{"formula": "freestanding Ga2O3 membrane with (-201) faces and 6 cation layers, taken from the β polymorph (C2/m)", "case": "indexed on a 12.2 × 3.0 × 5.8 Å cell, 2×1 cell, with 2 NH3 taken up on each face per 45 Å² cell", "xc": "r²SCAN+rVV10", "remark": "not checked against measurements", "average bond length d_avg in cation layer 1 from the surface (mean of both sides of the slab) [angstrom]": 1.929, "average bond length d_avg in cation layer 2 from the surface (mean of both sides of the slab) [angstrom]": 1.930, "average bond length d_avg in cation layer 3 from the surface (mean of both sides of the slab) [angstrom]": 1.929}
{"formula": "aqueous cleavage of the Si-C bond of Si(OH)3-C≡CH (a cluster model of a low-k film, as made or after a plasma) by HF", "case": "3 further explicit waters, etchant at 1 mol/L, associative path", "xc": "B3LYP-D4/C-PCM", "remark": "this method missed its lab check", "Gibbs free energy increase at 25 °C between the two points that define the ωB97M-V barrier [kJ/mol]": 108.1}
{"formula": "gas-phase reaction BCl3 + NH3 → BCl2(NH2) + HCl", "xc": "r²SCAN-D4//PBE0-D3(BJ)", "remark": "not checked against measurements; the barrier from the reactants' complex may be much higher", "Δ‡H (one step, 298 K, from separated reactants) [kJ/mol]": 4.5}
{"formula": "wurtzite ZnO doped with Li on 8.33% of cation sites and charge-compensated by vacancies on 4.17% of the O sites", "case": "stress-free, one quasi-random Zn44Li4O46 cell, single domain", "xc": "r²SCAN+rVV10", "remark": "not checked against measurements", "piezoelectric stress constant e33 [C/m2]": 1.31, "piezoelectric stress constant e31 [C/m2]": -0.57, "piezoelectric stress constant e15 [C/m2]": -0.47, "e31,f piezoelectric coefficient of a substrate-clamped film [C/m2]": -1.26}
{"formula": "face-centered cubic Co", "case": "In_Co", "xc": "DFT (PBEsol)", "remark": "the same calculation in RPBE missed its lab check", "diagonal component of the isotropic elastic dipole tensor, P11 = P22 = P33 (positive for lattice expansion) [eV]": 12.5}
{"formula": "diamond cubic Si", "sg": "Fd-3m", "case": "Au on Si's site next to N on Si's site, charge 0, spin 1, about C3v symmetry, nucleus: Si with 4 Si at 2.36 Å, 5.9 Å from the atom with the most spin, mean of 3 alike", "xc": "HSE06 hybrid DFT", "remark": "the ground state is unsure; the isotropic part lacks core polarization", "weakest principal silicon-29 hyperfine coupling [MHz]": -4.77, "intermediate-magnitude principal value of the ²⁹Si hyperfine tensor [MHz]": -4.90, "²⁹Si A-tensor eigenvalue of greatest magnitude [MHz]": -8.84}
{"formula": "gas-phase ion-pair formation e⁻ + SiCl3(StBu) → SiCl3⁻ + StBu⁺ (rearranged) + e⁻", "xc": "PBE0-D3(BJ)//ωB97X-D3(BJ)", "remark": "not checked against measurements", "thermodynamic threshold (T = 0 K) [eV]": 7.14}
{"formula": "zinc-blende InAs", "sg": "F-43m", "case": "Hf_In, charge +1, no free-carrier scattering, 1e20 defects/cm³", "xc": "HSE06 (partly with r²SCAN force constants) + T-matrix and Boltzmann transport", "remark": "the same calculation in r2SCAN missed its lab check on dopants that give free carriers; the defect's scattering is probably a little low", "⟨τph-def⁻¹⟩ at 0.5 THz [ns⁻¹]": 0.11, "⟨τph-def⁻¹⟩ at 1 THz [ns⁻¹]": 3.3, "⟨τph-def⁻¹⟩ at 1.5 THz [ns⁻¹]": 29, "⟨τph-def⁻¹⟩ at 2 THz [ns⁻¹]": 25}
{"formula": "rutile SnO2", "case": "N_O, charge +3, spin 1, about C1 symmetry, nucleus: O with 3 Sn at 2.06 to 2.15 Å, 2.7 Å from the atom with the most spin", "xc": "HSE06 hybrid DFT", "remark": "this charge is never the stable one", "¹⁷O hyperfine coupling (Axx + Ayy + Azz)/3 [MHz]": -8.78, "anisotropic part b of the ¹⁷O hyperfine interaction (A∥ = a_iso + 2b) [MHz]": -4.41, "quadrupolar coupling constant χ of oxygen-17 [MHz]": 6.78, "electric field gradient asymmetry parameter": 0.28, "N↑ − N↓ in the atom's Voronoi cell [electrons]": 0.051, "s-projected spin magnetization within the atom's PAW sphere [electrons]": 0.002}
{"formula": "cubic Ca3Ir4Ge4", "sg": "I-43m", "case": "r2SCAN structure", "xc": "DFT (PBEsol)", "ρ₀λ product (constant mean free path approximation) [×10⁻¹⁶ Ω m²]": 29.9}
{"formula": "reaction Ti(N(CH3)2)2(NH2)(Cp)* → Ti(N(CH3)2)2(Cp)* + NH2* on N/Ti-terminated TiN(100)", "xc": "rev-vdW-DF2", "Ti–N distance in the transition state, breaking bond [angstrom]": 3.13, "magnitude of the imaginary vibrational wavenumber at the saddle point, slab kept rigid [cm⁻¹]": 96, "net Bader charge on the adsorbate in the activated complex [e]": -0.65, "zero-point energy correction to the forward activation energy [eV]": 0.03}
{"formula": "low-density amorphous structure of InGaZnO4 at 5.24 grams per cubic centimetre", "case": "24 Ga atoms, defect-free, quenched sample 2", "xc": "r2SCAN meta-GGA", "remark": "not checked against measurements; a learned potential made the glass", "mean Ga 1s core-level binding-energy shift in the initial-state approximation for the 20 sites bonded to 4 O, with respect to the mean of all Ga sites [eV]": 0.03, "mean Ga 1s core-level binding-energy shift in the initial-state approximation for the 4 sites bonded to 5 O, with respect to the mean of all Ga sites [eV]": -0.17}